DFT results

formula & space group & system & method & remark & result \\
\hline
Ti2ZnSn & P4/mmm & neutral Sn vacancy, 32-atom cell & r²SCAN & - & average outward displacement of the defect's nearest neighbors -0.061 Å; largest displacement magnitude among host-lattice atoms 0.075 Å \\
CeCr2CSi2 & P4/mmm & neutral C-on-Si antisite, 24-atom cell & GGA-PBEsol & - & DOS near E$_{F}$ (about ±0.4 eV) 1.258 states/eV per atom \\
K3 O9 Ta2 Ti1 & P-3m1, no. 164 & neutral Ti on the K site (site 1 of 2), pure-element reservoirs, 30-atom supercell & SevenNet-0 (machine-learned potential) & doubtful & formation energy -3.87 eV \\
L12 CoPt$_{3}$ & - & $\mathrm{Pd_{Pt}}$ center, 1/24 substitution & HSE12s & - & DOS near E$_{F}$ (about ±0.4 eV) 0.509 states/eV per atom; spin polarisation near the Fermi level -10.41 %; total magnetic moment per cell 30.13 Bohr magnetons; largest on-site spin moment 2.669 Bohr magnetons \\
monoclinic K$_{2}$H$_{2}$FeOF$_{5}$ & No. 15 & $\mathrm{Cs_{K}}$ center, 1/8 substitution & HSE12 & - & calculated widest band gap in the vicinity of the Fermi level 5.981 eV; calculated energy gap between occupied and unoccupied states 5.981 eV; total magnetic moment per cell 20 Bohr magnetons; largest on-site spin moment 4.285 Bohr magnetons \\
monoclinic Hg$_{6}$Cd$_{2}$SeS$_{3}$Te$_{4}$ & No. 6 & - & Stillinger-Weber (force field) & - & Voigt–Reuss–Hill shear modulus 18.32 GPa; E$_{VRH}$ 48.77 GPa; maximum zone-centre phonon frequency ω$_{max}$ of the modelled cell 343.2 cm^-1; energy relative to the composition-weighted average of Hg$_{3}$CdSe$_{2}$Te$_{2}$ and Hg$_{3}$CdS$_{2}$Te$_{2}$ in their R3m forms 2.600 meV per atom; Voigt-Reuss-Hill Poisson ratio ν$_{VRH}$ 0.331; longitudinal sound speed in the polycrystalline material 3.123 km/s \\
thortveitite-type Sc$_{2}$Si$_{2}$O$_{7}$ & - & $\mathrm{Nb_{Si}}$ center, 1/8 substitution & PET-OMat-S (machine-learned potential) & - & substitutional energy 1.97 eV \\
tetragonal Mg$_{2}$AgGaSe$_{4}$ & No. 121 & - & SOGGA & - & single-crystal elastic constant C33 63.15 GPa; single-crystal elastic constant C44 20.92 GPa; Voigt-Reuss-Hill Poisson ratio ν$_{VRH}$ 0.370; longitudinal sound speed in the polycrystalline material 4.080 km/s; S-wave velocity of the polycrystalline material 1.855 km/s; θ$_{D}$ from the mean sound velocity 213.0 K \\